- hexagonal boron nitride, vacancy-H pair (v_B–H_i), at the measured lattice, charge 0, spin 1, about C2v symmetry, nucleus: N with 2 B at 1.40 Å, with the most spin, mean of 2 alike: HSE06 isotropic part of the nitrogen-14 hyperfine tensor 30.5 MHz, axial part b of the ¹⁴N hyperfine interaction (A∥ = a_iso + 2b) 20.1 MHz, ¹⁴N NQCC 4.69 MHz, quadrupolar asymmetry parameter ηQ 0.29, integrated spin magnetization in the atom's Voronoi volume 0.782 electrons, l = 0 projected spin population in the atom's PAW sphere 0.032 electrons
- iridium [Fm-3m]: r2SCAN mean atomic volume 14 Å3/atom
- a-InGaZnO4:O_i, at a site where it rests at charge 0 as a peroxide ion, with O bonded to Ga at 1.95 Å, Ga at 2.16 Å, and O bonded to Zn at 1.99 Å, Ga at 2.03 Å: HSE06 (remark: a learned potential made the glass; not checked against measurements, and a related check on crystals missed; a single hole may be bound too weakly; one site in one model; includes a lasting rearrangement of the glass) (-/0) acceptor level below the conduction band -0.20 eV, (2-/-) double acceptor level below the conduction band 1.26 eV, (-/0) acceptor level above the valence band 2.85 eV, (2-/-) double acceptor level above the valence band 1.39 eV
- Mg-doped rutile TiO2 with 1 Mg replacing Ti and 1 O vacancy per 8 formula units, lowest arrangement found, (101) film clamped to the lattice of SnO2, space group P1, the ideal rutile cell's axes: LDA (remark: not checked against measurements; for one orientation of the dopants; the cell is polar, so this may be a frozen ferroelectric's response; undoped rutile TiO2 comes out much too soft; includes local shifts around the defects) ionic polarization P_ion (nominal charges) 19.4 μC/cm²
- gas-phase reaction ZrMe → Zr + Me: a collision-limit estimate on ωB97M-V//PBE0-D3(BJ) (remark: not checked against measurements; a ground state's spin is unsure; spin-orbit coupling is treated only roughly) log₁₀ of the upper-bound high-pressure-limit rate coefficient in s⁻¹ at 200 °C -12.0, log₁₀ of the upper-bound high-pressure-limit rate coefficient in s⁻¹ at 300 °C -7.2, log₁₀ of the upper-bound high-pressure-limit rate coefficient in s⁻¹ at 400 °C -3.8
- reaction 2 [AlCl3]2(g) + 1/2 [ScCl3]2(g) + 6 H2(g) → Al3Sc(s) + AlCl3(g) + 12 HCl(g): RPBE//rev-vdW-DF2 (remark: this method missed its lab check, putting depositions too far uphill) reaction energy from total electronic energies 13.92 eV, reaction free energy ΔG(T = 200 °C, pi = 1 bar for each gas) 10.75 eV, reaction free energy ΔG(T = 300 °C, pi = 1 bar for each gas) 10.10 eV, reaction free energy ΔG(T = 400 °C, pi = 1 bar for each gas) 9.47 eV
- the gas-phase dissociative ionization e⁻ + HfFCl2 → HfFCl⁺ + Cl + 2 e⁻: B2GP-PLYP-D3(BJ)//ωB97X-D3(BJ) (remark: not checked against measurements) thermochemical threshold at 0 K 12.74 eV
- gaseous Ga(SH), name: (sulfanyl)gallium: B2GP-PLYP-D3(BJ)//ωB97X-D3(BJ) (remark: not checked against measurements) vertical ionization energy 8.84 eV, AIE 8.84 eV, vertical electron affinity 0.15 eV, EA_ad 0.25 eV, anion VDE 0.29 eV
- thermal ALD of Mo on Mo(110) from MoO2F2, then Si2H6, doses: 10 Pa for 2 s then 100 Pa for 10 s, with 5 s purges: a mean-field microkinetic model on RPBE//rev-vdW-DF2 (worse than guessing on published processes) (remark: this model missed its lab check; some by-products' volatility is assumed; saturation is unsure, as dense layers rebuild the surface; no growth of Mo, with solid SiO2 favoured; that may be false, as this functional puts deposition too far uphill) net GPC (Mo, 100 °C) 0.00 atoms/nm², net GPC (Mo, 200 °C) 0.00 atoms/nm², net GPC (Mo, 300 °C) 0.00 atoms/nm², net GPC (Mo, 400 °C) 0.020 atoms/nm²
- tantalum metal [Im-3m], in tension along [100], other stresses relaxed: PBEsol σ_true (tension, ε = 15%) 14.8 GPa, σ_true (tension, ε = 16.7%) 15.1 GPa, σ_true (tension, ε = 17.5%) 15.1 GPa, σ_true (tension, ε = 18.8%) 14.6 GPa, σ_true (tension, ε = 20%) 13.6 GPa
- gaseous AlF(OH)2, name: fluorodihydroxoaluminium: PBE0-D3(BJ)//ωB97X-D3(BJ) (remark: not checked against measurements) vertical ionization energy 11.85 eV, AIE 11.17 eV, EA_ad 0.40 eV, anion VDE 1.41 eV
- CC(O)CHC(C)O on O-precovered Rh(211) (5.6 O/nm²), 1.07 nm² cell: rev-vdW-DF2 (remark: the layer rearranges into a higher form than its reference, and a lower one may exist; the search may have missed a lower arrangement of the layer) smallest bond length between C of the adsorbate and Rh of the surface 1.96 Å, smallest bond length between O of the adsorbate and Rh of the surface 2.07 Å, longest carbon-carbon bond length in the adsorbate 1.51 Å, length of the longest C-O bond within the adsorbed species 1.30 Å, C–H bond distance in the adsorbate 1.09 Å
- As substituting for Si at the Σ5 (210)[001] symmetric tilt grain boundary in fluorite NiSi2, one solute atom per 1.30 nm²: RPBE (remark: not checked against measurements; the cut leaves faces that lie above the crystal's plain ones) ΔW_sep per solute atom (Rice-Wang), solute at the most stable site of either fracture surface, negative for embrittlement -1.00 eV
- zinc-blende-type AlN alloyed with Ca and Si at cation fractions of 25% and 25%, respectively, stress-free, one quasi-random Al24Ca12Si12N48 cell: LDA (remark: not checked against measurements) total energy difference with respect to the wurtzite phase 109.9 meV per formula unit
- gas-phase dissociative ionization e⁻ + WOCl4(SMe2) → WOCl4⁺ + Me2S + 2 e⁻: ωB97M-V//ωB97X-D3(BJ) (remark: not checked against measurements) thermochemical threshold at 0 K 11.12 eV
- amorphous In2O3, In atom (bonded to 5 O at 2.04 to 2.24 Å), defect-free, quenched sample 1: HSE06 on r2SCAN geometries (remark: such values missed their lab check, which had only other elements; a learned potential made the glass) ¹¹⁵In quadrupolar coupling constant C_Q 318 MHz
- indium gallium oxide (amorphous, 1 In per 5 Ga), Ga atom (bonded to 4 O; to 5 O without the defect; 2.38 Å from the defect) at an O vacancy (charge 0; the missing O was bonded to 1 In and 3 Ga; nearest metals Ga at 1.3 Å, In at 2.2 Å, Ga at 2.4 Å, Ga at 3.0 Å and In at 3.5 Å): HSE06 on r2SCAN geometries (remark: such values missed their lab check; a learned potential made the glass) C_Q (e²qQ/h) of ⁷¹Ga 20.7 MHz
- 4H-SiC [P63mc], Cl on C's site, on the hexagonal site of C, net spin 1 μB at charge 0 and 0 μB at charge -1: DD-r2SCAN (remark: such barriers missed their lab check, and real ones can be far lower) electron capture barrier Eb (classical, CCD, initial charge state q = 0) 0.00 eV, electron capture barrier from Marcus theory (initial charge state 0) 0.00 eV
- a single Al adatom on Si(100)-(2×1), with one Cl on each dimer atom: r2SCAN+rVV10 (remark: a lower site between the capping atoms may have been missed; may depend on the cell and k-mesh) shortest distance to an Cl atom at the most stable adsorption site 2.82 Å, height above the topmost atom of the clean surface at the most stable adsorption site -0.96 Å, Bader charge at the preferred adsorption site 0.94 e, adatom local spin magnetic moment, magnitude, by Hirshfeld analysis at the energetically most favorable site 0.00 μB
- amorphous Ga2O3 containing one interstitial O2 molecule, at a site beside a void where it rests at charge 0 as a triplet O2 molecule, with O bonded to no metal, and O bonded to no metal, Fermi level at the conduction band minimum, against O2 gas: HSE06 (relaxed in HSE06) (remark: a learned potential made the glass; not checked against measurements, and a related check on crystals missed; without dispersion; one site in one model) defect formation energy, q = 0 0.92 eV, defect formation energy, q = -1 -0.55 eV, defect formation energy, q = -2 -1.65 eV
- aqueous conversion of [Ni(C4H3O6)(H2O)3]⁻ (octahedral, triplet, ligand bound by 1 alcohol O and 2 carboxyl O, protonated at alcohol O) to [Ni(C4H3O6)(H2O)3]⁻ (octahedral, triplet, ligand bound by 1 alcohol O, 1 alcohol OH and 1 carboxyl O, protonated at coordinated alcohol O), ligand, in any protonation state: L-tartrate: ωB97M-V/SMD//B3LYP-D4 with 12 explicit outer waters and a learned potential's vibrations (remark: not checked against measurements; unsure by about 10 kJ/mol) ΔG°(25 °C) 9.0 kJ mol⁻¹
- Ni-site Co at the [1-10] symmetric tilt Σ3 (111) grain boundary in CsCl-type NiAl, one solute atom per 0.57 nm²: RPBE (remark: not checked against measurements) solute binding energy at the most stable site relative to a substitutional site in bulk NiAl, negative if bound -0.04 eV
- reaction cyclo[CCCHCHCH]* → CHCHCHCC* on Mo/N-terminated β-Mo2N(001): harmonic transition-state theory on optB88-vdW//rev-vdW-DF2 (remark: the same calculation in rev-vdW-DF2 missed its lab check on barriers) log10 k_fwd (s⁻¹) at 200 °C 0.1, log10 k_fwd (s⁻¹) at 300 °C 2.4, log10 k_fwd (s⁻¹) at 400 °C 4.0, log₁₀ of the backward rate constant kb (s⁻¹) at 300 °C 1.9
- otherwise H-covered Ge(110), reaction GeH3* → GeH* + H2(g) (elimination from an adsorbed fragment; the group's H leaves with one of its own H atoms) at two bonded surface atoms (Ge-GeH3 and Ge-H), 1.36 nm² cell: ωB97M-V//r2SCAN+rVV10 with a CCSD(T) cluster correction (remark: not checked against measurements; the surface rearranged as it relaxed) ΔE_rxn (separated products) 1.59 eV, reaction energy to the adsorbed products, before desorption 1.47 eV, desorption energy of the gaseous product 0.12 eV
- amorphous SiO2 with 4.1 OH per nm², etch step (*O)2SiF2 + CF4(g) → (*O)SiF3 + *OCF3 (CF4 breaking the Si-O back bond; once the site has reacted with 1 HF), at the Si that starts bonded to F at 1.57, F at 1.58, O at 1.60 and O at 1.61 Å, whose 1.61 Å bond breaks, 1.45 nm² cell: HSE06-D3(BJ)//r2SCAN+rVV10 (remark: not checked against measurements; one patch of a glass that a learned potential made; one site of one small amorphous model; the surface is metastable, as it has a lower form) energy of adsorption before reaction (negative = favourable) -0.20 eV, relative energy of the product (separated reactants = 0) -0.26 eV, ΔE_rxn (separated reactants → product, best site found) -0.44 eV
- IrAl [Pm-3m], free-standing (111) slab, 3.03 nm thick,, 35 atomic layers, both faces Al-terminated, 300 K, current along [1-21]: PBEsol + non-self-consistent spin-orbit coupling on rescaled r2SCAN geometries (remark: not checked against measurements) ballistic conductance per unit width at E − EF = -0.2 eV 12.3 G₀/nm, ballistic conductance per unit width at E − EF = -0.1 eV 12.0 G₀/nm, ballistic conductance per unit width at E − EF = +0.1 eV 11.4 G₀/nm, ballistic conductance per unit width at E − EF = +0.2 eV 12.0 G₀/nm
- SiI2OH adsorbed on Si-terminated tetragonal WSi2(112): RPBE//rev-vdW-DF2 (remark: the same calculation in rev-vdW-DF2 missed its lab check; some starts fell apart, so it may be short-lived) E_form using H2O, SiH4, HI and H2 gases as references -2.34 eV
- amorphous In-Ga-Zn-O (In:Ga:Zn = 1:3:6), In atom (bonded to 6 O; 2.68 Å from the defect) at interstitial H (charge -1; as a hydroxyl; nearest metals Zn at 2.4 Å, Zn at 2.7 Å, In at 2.7 Å, In at 2.7 Å and In at 2.8 Å): HSE06 on r2SCAN geometries (remark: such values missed their lab check, which had only other elements; a learned potential made the glass; metals trap two of the electrons, and in HSE06 such forms are almost never as stable as charge +1; includes a lasting rearrangement of the glass) ¹¹⁵In quadrupolar coupling constant C_Q -350 MHz
- an isolated pair of neutral Ne and Ca atoms, lowest electronic state found, relative to the separate atoms: scalar-relativistic Hartree-Fock (remark: not checked against measurements) interaction energy ΔE_int at 0.125 Å 10104.1 eV, interaction energy ΔE_int at 0.15 Å 7406.4 eV, interaction energy ΔE_int at 0.2 Å 4301.4 eV, interaction energy ΔE_int at 0.25 Å 2695.3 eV, interaction energy ΔE_int at 0.3 Å 1806.2 eV, interaction energy ΔE_int at 0.35 Å 1281.8 eV
- platinum dialuminide [Fm-3m], Pt-site Cl: RPBE + defect scattering theory (remark: not checked against measurements) residual resistivity per atomic percent in the dilute limit 14.2 μΩ cm per at.%
- gallium(III) nitride, W in an interstitial position, net spin 2 μB at charge +2 and 1 μB at charge +1, in a metastable form at charge +1: r2SCAN (remark: such barriers missed their lab check, and real ones can be far lower) classical hole-capture energy barrier from the crossing of the configuration-coordinate curves, initial charge +1 1.57 eV
- Al8Mo3 [C2/m], Mo_Al-V_Al pair, cell with β = 101°: PBEsol (remark: the same calculation in r2SCAN missed its lab check on diffusion in compounds) effective defect formation energy in the stoichiometric compound at 300 °C 2.65 eV